When amorphous GaZnO_x with Ga/Zn = 1/2 (atomic ratio) is calculated with DFT-r2SCAN (remark: a learned potential made the glass), the high-frequency dielectric constant is 3.76 and the density is 5.14 g/cm³.